compound; case; method; remark; reaction entropy change ΔS at 298 K and a pressure of 1 bar [J/(mol K)]; ZPE correction to ΔH_rxn [kJ mol⁻¹]
gas-phase proton-transfer reaction SiF4 + HCl → SiClF3 + HF; -; ωB97X-D3(BJ); -; 10.5; 3.1
gas-phase oxidative addition RhCp + CH3CH2I → Rh(C2H5)CpI; -; ωB97X-D3(BJ); -; -184.3; 5.4
ligand redistribution MoCl5(g) + Al(CH3)3(g) → Mo(CH3)Cl4(g) + Al(CH3)2Cl(g); -; ωB97X-D3(BJ); -; 8.5; 3.8
vapor-phase SiF2 insertion into a bond of MoO2I2 producing MoO2(SiF2I)I; -; ωB97X-D3(BJ); a species has a lower, rearranged form; -156.2; 6.1
gas-phase protolysis Ru(EtCp)2 + N2H4 → Ru(NH2NH)(EtCp) + EtCpH; EtCpH: 1-ethylcyclopentadiene; ωB97X-D3(BJ); -; 44.7; -6.2
silylation channel of the gas-phase TaF5 + Si2Cl6 reaction leading to Ta(SiCl3)F4 + SiCl3F; -; ωB97X-D3(BJ); -; 17.7; 0.9
the gas-phase addition WOF4 + NH3 → W(NH2)(OH)F4; -; ωB97X-D3(BJ); -; -143.7; 7.3
the gas-phase abstraction RhCl(PF3)2 + CH3 → Rh(PF3)2 + CH3Cl; -; ωB97X-D3(BJ); -; 14.9; 15.0
the gas-phase reaction HN(CH3)2 + Si(OCH3)(OSiH3)3 → CH3OH + Si(OSiH3)3(N(CH3)2); "second reactant: a molecular model of a methoxy group; surface modeled: silica"; ωB97X-D3(BJ); -; -12.1; -2.5
gas-phase protolysis Pt(MeCp)(CH3)3 + CH3CH(CH3)OH → Pt(CH3CH(CH3)O)(MeCp)(CH3)2 + CH4; -; ωB97X-D3(BJ); -; -63.5; -3.3
Ta(CH3)3Cl + SiH3Cl abstraction channel of the gas-phase Ta(CH3)3Cl2 + SiH3 reaction; -; ωB97X-D3(BJ); -; 30.9; 2.1
the gas-phase abstraction Ir(MeCp)(chd) + Cl → Ir(cyclo[C(CH2)CHCHCHCH])(chd) + HCl; chd: 1,3-cyclohexadiene; ωB97X-D3(BJ); -; 22.9; -18.3